DFT results

| crystal | symmetry | functional | result |
|---|---|---|---|
| cubic InCu4Ge | F-43m | r2SCAN | unscreened free-electron (Drude) plasma energy 6.24 eV; position of the lowest plasmon resonance 13.90 eV; plasmonic quality factor −ε1/ε2 at 633 nm 0.75; solar-weighted absorptance of an optically thick sample 26 %; luminous transmittance of a 10 nm thick film 19 %; mean ε2 over 800–2500 nm (interband only, no Drude term) 72 |
| orthorhombic Mo6W5Sc | Immm | r2SCAN | unscreened free-electron (Drude) plasma energy 6.19 eV; smallest eigenvalue of the unscreened plasma frequency tensor 6.08 eV; position of the lowest plasmon resonance 15.26 eV; plasmonic quality factor −ε1/ε2 at 633 nm 0.09; solar-weighted absorptance of an optically thick sample 36 %; luminous transmittance of a 10 nm thick film 18 % |
| tetragonal RhCoY2B2N2 | P-4m2 | r2SCAN | unscreened free-electron (Drude) plasma energy 3.01 eV; smallest eigenvalue of the unscreened plasma frequency tensor 2.84 eV; position of the lowest plasmon resonance 12.95 eV; solar-weighted absorptance of an optically thick sample 52 %; luminous transmittance of a 10 nm thick film 43 %; energy width ΔE of the hyperbolic window 0.00 eV |
| tetragonal Pd6Sr2As5 | I4/mmm | r2SCAN | unscreened free-electron (Drude) plasma energy 4.29 eV; smallest eigenvalue of the unscreened plasma frequency tensor 3.69 eV; position of the lowest plasmon resonance 14.16 eV; plasmonic quality factor −ε1/ε2 at 633 nm 0.19; solar-weighted absorptance of an optically thick sample 45 %; luminous transmittance of a 10 nm thick film 41 % |
| tetragonal Ga2InPt9 | P4/mmm | r2SCAN | unscreened free-electron (Drude) plasma energy 3.93 eV; smallest eigenvalue of the unscreened plasma frequency tensor 3.22 eV; position of the lowest plasmon resonance 21.02 eV; solar-weighted absorptance of an optically thick sample 40 %; luminous transmittance of a 10 nm thick film 10 %; energy width ΔE of the hyperbolic window 0.00 eV |
| monoclinic BiLa4AsSe2 | P2/m | r2SCAN+rVV10 | unscreened free-electron (Drude) plasma energy 3.43 eV; smallest eigenvalue of the unscreened plasma frequency tensor 3.28 eV; position of the lowest plasmon resonance 1.33 eV; above-plasmon transparency window width 0.24 eV; solar-weighted absorptance of an optically thick sample 63 %; luminous transmittance of a 10 nm thick film 53 % |
| Ni12AlAs3 | P4/mmm | r2SCAN | unscreened free-electron (Drude) plasma energy 2.65 eV; smallest eigenvalue of the unscreened plasma frequency tensor 2.00 eV; position of the lowest plasmon resonance 18.77 eV; plasmonic quality factor −ε1/ε2 at 633 nm 0.57; solar-weighted absorptance of an optically thick sample 36 %; luminous transmittance of a 10 nm thick film 21 % |
| tetragonal Au3IrSr2Ge4 | P-4m2 | r2SCAN | unscreened free-electron (Drude) plasma energy 4.86 eV; smallest eigenvalue of the unscreened plasma frequency tensor 2.90 eV; position of the lowest plasmon resonance 13.49 eV; plasmonic quality factor −ε1/ε2 at 633 nm 0.62; solar-weighted absorptance of an optically thick sample 38 %; luminous transmittance of a 10 nm thick film 41 % |
| orthorhombic W4Ta3Ti | Immm | r2SCAN | unscreened free-electron (Drude) plasma energy 6.13 eV; smallest eigenvalue of the unscreened plasma frequency tensor 5.07 eV; position of the lowest plasmon resonance 23.39 eV; solar-weighted absorptance of an optically thick sample 36 %; luminous transmittance of a 10 nm thick film 21 %; energy width ΔE of the hyperbolic window 0.00 eV |
| cubic Cu3Ti3O | Fd-3m | r2SCAN | unscreened free-electron (Drude) plasma energy 2.67 eV; plasmonic quality factor −ε1/ε2 at 633 nm 0.12; solar-weighted absorptance of an optically thick sample 41 %; luminous transmittance of a 10 nm thick film 26 %; mean ε2 over 800–2500 nm (interband only, no Drude term) 45 |
| ScMnNi | Imma | r2SCAN | unscreened free-electron (Drude) plasma energy 3.48 eV; smallest eigenvalue of the unscreened plasma frequency tensor 3.13 eV; position of the lowest plasmon resonance 13.94 eV; plasmonic quality factor −ε1/ε2 at 633 nm 0.24; solar-weighted absorptance of an optically thick sample 41 %; luminous transmittance of a 10 nm thick film 25 % |
| rhombohedral GaAg2Mg4 | R-3m | r2SCAN | unscreened free-electron (Drude) plasma energy 6.51 eV; smallest eigenvalue of the unscreened plasma frequency tensor 6.09 eV; position of the lowest plasmon resonance 10.42 eV; plasmonic quality factor −ε1/ε2 at 633 nm 1.2; solar-weighted absorptance of an optically thick sample 21 %; luminous transmittance of a 10 nm thick film 19 % |